First-principles data

Crystal & System & Method & Remark & Result \\
\hline
TiBr4* + H* → TiBr3* + HBr* on Si-terminated C54-TiSi2(111) & - & optB88-vdW//rev-vdW-DF2 & the same calculation in rev-vdW-DF2 missed its lab check & ΔE‡ from the separately adsorbed reactants 1.23 eV \\
gas-phase reaction Hhfac → CF3CCC(CF3)O + H2O & Hhfac: hexafluoroacetylacetone (enol), hfac: hexafluoroacetylacetonate & optB88-vdW//PBE0-D3(BJ) & the same calculation in ωB97M-V missed its lab check on main-group barriers & ΔH‡(298 K), single step 340.9 kJ mol⁻¹ \\